First-principles data

## C7H6IN3O4S2 (space group P1)
rVV10 results
lowest optical phonon at the zone centre (negative if imaginary): 48.11 cm⁻¹

## C12H12CrO6 (space group R3), 1 GPa
r2SCAN+D3(BJ) results
lowest optical phonon at the zone centre (negative if imaginary): 81.26 cm⁻¹

## Ru2NiGa2 (space group I4mm)
MACE-MPA-0 (machine-learned potential) results
lowest optical phonon at the zone centre (negative if imaginary): 103.0 cm⁻¹

## PdTa2Sb3 (space group P-4m2)
GGA-PBEsol results
lowest optical phonon at the zone centre (negative if imaginary): 76.29 cm⁻¹

## BeZn4Te5 (space group I-4)
PET-MAD-S 1.6 (machine-learned potential) results
lowest optical phonon at the zone centre (negative if imaginary): 68.76 cm⁻¹

## ZrPb2O2Se2 (space group I4/mmm)
LDA results
lowest optical phonon at the zone centre (negative if imaginary): 37.41 cm⁻¹
mean electronic relative permittivity: 13.65
long-wavelength refractive index (mean over directions): 3.695

## Au3Mo (space group R-3m)
MACE-MPA-0 (machine-learned potential) results
lowest optical phonon at the zone centre (negative if imaginary): 36.60 cm⁻¹

## TaSc2C2 (space group C2/c)
GGA-PBEsol results
lowest optical phonon at the zone centre (negative if imaginary): 142.4 cm⁻¹

## Pd3Ni2Rh4 (space group Immm)
MACE-MPA-0 (machine-learned potential) results
lowest optical phonon at the zone centre (negative if imaginary): 113.6 cm⁻¹

## Ga2Mn2Y2C (space group C2/m)
PET-OMat-S (machine-learned potential) results
lowest optical phonon at the zone centre (negative if imaginary): 115.5 cm⁻¹

## Mo2SSe3 (space group P3m1), +3% biaxial strain in the (0001) plane, other dimensions held
GFN1-xTB (tight binding) results
remark: doubtful: it relaxed to a cell whose proportions differ from the given one's by over 8%
lowest optical phonon at the zone centre (negative if imaginary): 11.92 cm⁻¹

## C18H14O2S2 (space group P-1), 1 GPa
PET-MAD-S 1.6+D3(BJ) (machine-learned potential) results
lowest optical phonon at the zone centre (negative if imaginary): 58.91 cm⁻¹

## CdLi2Co6Si3 (space group Cmmm)
GGA-PBEsol results
lowest optical phonon at the zone centre (negative if imaginary): 124.3 cm⁻¹

## In3Te2 (space group R-3m)
PET-MAD-S 1.6 (machine-learned potential) results
lowest optical phonon at the zone centre (negative if imaginary): 52.54 cm⁻¹

## B3Al5As3Sb5 (space group R3m)
PET-OMat-S (machine-learned potential) results
lowest optical phonon at the zone centre (negative if imaginary): 26.33 cm⁻¹

## Pt2B (space group Pnnm)
PET-OMat-S (machine-learned potential) results
lowest optical phonon at the zone centre (negative if imaginary): 73.44 cm⁻¹

## HgAg2SiSe4 (space group Pmn2_1)
SevenNet-0 (machine-learned potential) results
lowest optical phonon at the zone centre (negative if imaginary): 21.02 cm⁻¹

## NbZrSi2As2 (space group P4mm)
PET-OMAD-S (machine-learned potential) results
lowest optical phonon at the zone centre (negative if imaginary): 106.4 cm⁻¹

## Be4NaAs3 (space group P4/mmm)
AM05 results
lowest optical phonon at the zone centre (negative if imaginary): 56.67 cm⁻¹

## Cd2PbSSe2 (space group Imm2)
vdW-DF2 results
lowest optical phonon at the zone centre (negative if imaginary): 23.34 cm⁻¹

## AgCo2 (space group I4/mmm)
GGA-PBEsol results
lowest optical phonon at the zone centre (negative if imaginary): 123.7 cm⁻¹

## beta-Mn2V2O7 (space group C2/m), -0.8% biaxial strain in the (001) plane
GGA-PBEsol results
remark: doubtful: it relaxed to a cell whose proportions differ from the given one's by over 8%
lowest optical phonon at the zone centre (negative if imaginary): 91.84 cm⁻¹

## HfNb5CrN7 (space group I4mm)
MACE-MPA-0 (machine-learned potential) results
lowest optical phonon at the zone centre (negative if imaginary): 32.85 cm⁻¹

## AgRh2Ge (space group Fm-3m)
HSE results
lowest optical phonon at the zone centre (negative if imaginary): 149.6 cm⁻¹

## Cs3Nb2S11 (space group C2/c)
GGA-PBEsol results
lowest optical phonon at the zone centre (negative if imaginary): 20.81 cm⁻¹

## ZnHg2Te3 (space group I4/mmm)
GGA-PBEsol results
lowest optical phonon at the zone centre (negative if imaginary): -34.04 cm⁻¹

## Co3Fe (space group P6_3/mmc)
EAM (force field) results
lowest optical phonon at the zone centre (negative if imaginary): 108.9 cm⁻¹

## PbSn2Ti3Zr3 (space group P-62m)
PET-OMat-S (machine-learned potential) results
lowest optical phonon at the zone centre (negative if imaginary): 77.28 cm⁻¹

## Al5AgCo4 (space group P4/mmm)
MACE-MPA-0 (machine-learned potential) results
lowest optical phonon at the zone centre (negative if imaginary): 59.28 cm⁻¹

## Ga3In4P5As2 (space group R3m)
PET-OMat-S (machine-learned potential) results
lowest optical phonon at the zone centre (negative if imaginary): -82.03 cm⁻¹

## RhCu2Al3 (space group P-3m1)
BEEF-vdW results
lowest optical phonon at the zone centre (negative if imaginary): 111.1 cm⁻¹

## Ba2SiTeSe3 (space group P2_1/m)
SevenNet-l3i5+D3(BJ) (machine-learned potential) results
lowest optical phonon at the zone centre (negative if imaginary): 34.00 cm⁻¹